Computed values

According to r²SCAN+rVV10, Cs2MnF4 in I4/mmm has a largest atomic magnetic moment of 4.18 Bohr magnetons, a magnetization of 0.00 T and an energy gain of the FM state over the most stable alternative spin configuration of -30 meV per magnetic atom. According to optB86b-vdW, 2Ha-TaSe2 has a formation energy of -0.82 eV/atom.